Eu3Mg5Si5 (Pnma) / r²SCAN / number of 5d electrons per europium atom in filled states: 1.9 / barycentre of the filled part of the Eu 5d band referenced to the Fermi energy: -3.15 eV / number of 4f electrons per europium atom in filled states: 6.9 / barycentre of the filled part of the Eu 4f band referenced to the Fermi energy: -0.46 eV / number of 3p electrons per silicon atom in filled states: 3.6 / barycentre of the filled part of the Si 3p band referenced to the Fermi energy: -2.76 eV
Au3 Ba6 Rh1 (P2₁/c, #14) / r²SCAN / N_5d(E_F) of Ba in states/(eV·Ba atom): 0.69 / N_4d(E_F) of Rh in states/(eV·Rh atom): 0.13 / N_5d(E_F) of Au in states/(eV·Au atom): 0.024
ordered Na₀.₈Li₀.₂Bi (P4/mmm, #123) / r2SCAN+rVV10 / unscreened Drude plasma energy: 7.56 eV / lowest bare plasma energy over all polarisations: 2.40 eV / lowest plasmon excitation energy: 3.62 eV / width of the transparency window above the plasmon: 0.09 eV / −ε′/ε″ (633 nm): 9.2 / solar absorptance α_s (opaque): 25 %
Cs3Sc2CrSe6 (C2/m) / r2SCAN+rVV10 / shortest Cr–Se bond length: 2.62 Å / shortest Sc–Se bond length: 2.73 Å / shortest Cs–Se bond length: 3.49 Å
Y2SeS (R3m) / r²SCAN / rigidity modulus: 54.0 GPa / Young's modulus: 135 GPa / Poisson's ratio σ: 0.25 / mass density: 5.28 g/cm³ / bulk modulus under hydrostatic loading: 88.2 GPa / universal elastic anisotropy index: 0.30
Br1 Cs1 Ge1 I2 (Cm, #8) / r2SCAN+rVV10 / average electron effective mass: 0.22 m₀
Am1 O1 S1 (Cmce, #64) / r²SCAN / convex hull distance ΔE_hull: 6 meV atom⁻¹ / cohesive energy: 5.13 eV atom⁻¹ / mass density: 9.08 g/cm³ / formation enthalpy with spin-orbit coupling: -2.485 eV atom⁻¹
Cl8 Cu1 Mn2 Pb1 (Cmmm, #65) / r2SCAN+U+rVV10 / convex hull distance ΔE_hull: 76 meV atom⁻¹ / mass density: 3.78 g/cm³ / formation enthalpy with spin-orbit coupling: -1.245 eV atom⁻¹